First-principles data

Compound & System & Functional & Remark & Result \\
\hline
gaseous Fe(chd)(CO)3 & name: tricarbonyl(1,3-cyclohexadiene)iron & binary-encounter-Bethe (BEB) theory on G0W0 levels//ωB97X-D3(BJ) & not checked against measurements & total electron-impact ionization cross section at 8 eV 0.00297 Å²; total electron-impact ionization cross section at 10 eV 0.604 Å²; total electron-impact ionization cross section at 12 eV 1.50 Å²; total electron-impact ionization cross section at 15 eV 3.62 Å²; total electron-impact ionization cross section at 20 eV 8.93 Å²; total electron-impact ionization cross section at 30 eV 17.6 Å² \\
gaseous P(OEt)2 & name: diethoxophosphorus & binary-encounter-Bethe (BEB) theory on G0W0 levels//ωB97X-D3(BJ) & not checked against measurements & total electron-impact ionization cross section at 8 eV 0.0558 Å²; total electron-impact ionization cross section at 10 eV 0.330 Å²; total electron-impact ionization cross section at 12 eV 0.789 Å²; total electron-impact ionization cross section at 15 eV 2.37 Å²; total electron-impact ionization cross section at 20 eV 6.24 Å²; total electron-impact ionization cross section at 30 eV 12.2 Å² \\
gaseous Zn(NiPr2) & name: (diisopropylamido)zinc & binary-encounter-Bethe (BEB) theory on Hartree-Fock orbitals with an ωB97M-V threshold & not checked against measurements & total electron-impact ionization cross section at 8 eV 0.206 Å²; total electron-impact ionization cross section at 10 eV 0.989 Å²; total electron-impact ionization cross section at 12 eV 1.72 Å²; total electron-impact ionization cross section at 15 eV 3.50 Å² \\
gaseous ScH(iPr)2 & name: hydridodiisopropylscandium & binary-encounter-Bethe (BEB) theory on Hartree-Fock orbitals with an ωB97M-V threshold & not checked against measurements & total electron-impact ionization cross section at 8 eV 0.0697 Å²; total electron-impact ionization cross section at 10 eV 0.860 Å²; total electron-impact ionization cross section at 12 eV 2.04 Å²; total electron-impact ionization cross section at 15 eV 4.00 Å²; total electron-impact ionization cross section at 20 eV 8.52 Å²; total electron-impact ionization cross section at 30 eV 15.0 Å² \\
gaseous Cu(nacnac)(NCMe) & name: (acetonitrile)(N,N'-dimethyl-2,4-pentanediiminato)copper & binary-encounter-Bethe (BEB) theory on G0W0 levels//ωB97X-D3(BJ) & not checked against measurements & total electron-impact ionization cross section at 8 eV 0.377 Å²; total electron-impact ionization cross section at 10 eV 1.25 Å²; total electron-impact ionization cross section at 12 eV 2.47 Å²; total electron-impact ionization cross section at 15 eV 5.39 Å²; total electron-impact ionization cross section at 20 eV 12.3 Å²; total electron-impact ionization cross section at 30 eV 22.5 Å² \\
gaseous Ta(NtBu)(NEtMe) & name: (tert-butylimido)(ethylmethylamido)tantalum & binary-encounter-Bethe (BEB) theory on G0W0 levels//ωB97X-D3(BJ) & not checked against measurements & total electron-impact ionization cross section at 8 eV 1.06 Å²; total electron-impact ionization cross section at 10 eV 2.42 Å²; total electron-impact ionization cross section at 12 eV 4.05 Å²; total electron-impact ionization cross section at 15 eV 7.59 Å²; total electron-impact ionization cross section at 20 eV 14.6 Å²; total electron-impact ionization cross section at 30 eV 24.2 Å² \\
gaseous BaF & name: barium monofluoride & binary-encounter-Bethe (BEB) theory on G0W0 levels//ωB97X-D3(BJ) & not checked against measurements; too low, as an outer core shell is left out & total electron-impact ionization cross section at 8 eV 3.12 Å²; total electron-impact ionization cross section at 10 eV 4.26 Å²; total electron-impact ionization cross section at 12 eV 4.92 Å²; total electron-impact ionization cross section at 15 eV 5.79 Å²; total electron-impact ionization cross section at 20 eV 6.62 Å²; total electron-impact ionization cross section at 30 eV 7.11 Å² \\
gaseous Hf(NMe2)2(OH) & name: bis(dimethylamido)(hydroxo)hafnium & binary-encounter-Bethe (BEB) theory on G0W0 levels//ωB97X-D3(BJ) & not checked against measurements & total electron-impact ionization cross section at 8 eV 0.674 Å²; total electron-impact ionization cross section at 10 eV 1.77 Å²; total electron-impact ionization cross section at 12 eV 3.04 Å²; total electron-impact ionization cross section at 15 eV 5.65 Å²; total electron-impact ionization cross section at 20 eV 11.0 Å²; total electron-impact ionization cross section at 30 eV 18.4 Å² \\
gaseous Nb(NtBu)F & name: (tert-butylimido)fluoroniobium & binary-encounter-Bethe (BEB) theory on Hartree-Fock orbitals with an ωB97M-V threshold & not checked against measurements & total electron-impact ionization cross section at 8 eV 0.146 Å²; total electron-impact ionization cross section at 10 eV 0.710 Å² \\
gaseous MnCp(CO)(PH3) & name: carbonyl(cyclopentadienyl)(phosphine)manganese & binary-encounter-Bethe (BEB) theory on Hartree-Fock orbitals with an ωB97M-V threshold & not checked against measurements; a ground state's spin is unsure & total electron-impact ionization cross section at 8 eV 0.398 Å²; total electron-impact ionization cross section at 10 eV 1.11 Å²; total electron-impact ionization cross section at 12 eV 2.07 Å²; total electron-impact ionization cross section at 15 eV 3.64 Å²; total electron-impact ionization cross section at 20 eV 7.62 Å²; total electron-impact ionization cross section at 30 eV 13.9 Å² \\
gaseous Rh(allyl)2 & name: bis(allyl)rhodium & binary-encounter-Bethe (BEB) theory on G0W0 levels//ωB97X-D3(BJ) & not checked against measurements & total electron-impact ionization cross section at 8 eV 0.107 Å²; total electron-impact ionization cross section at 10 eV 1.11 Å²; total electron-impact ionization cross section at 12 eV 2.68 Å²; total electron-impact ionization cross section at 15 eV 5.59 Å²; total electron-impact ionization cross section at 20 eV 10.8 Å²; total electron-impact ionization cross section at 30 eV 17.9 Å² \\
gaseous Zn(NEt2) & name: (diethylamido)zinc & binary-encounter-Bethe (BEB) theory on Hartree-Fock orbitals with an ωB97M-V threshold & not checked against measurements & total electron-impact ionization cross section at 8 eV 0.173 Å²; total electron-impact ionization cross section at 10 eV 0.961 Å²; total electron-impact ionization cross section at 12 eV 1.67 Å²; total electron-impact ionization cross section at 15 eV 3.16 Å² \\